crystal & space group & theory & mean distance from the Te site to its 6 nearest neighbours [Å] \\
\hline
LiAgCuTe2 & C2/m & DFT-PBEsol & 2.765 \\
monoclinic TiZnTeO6 & Cm & DFT (LDA) & 1.930 \\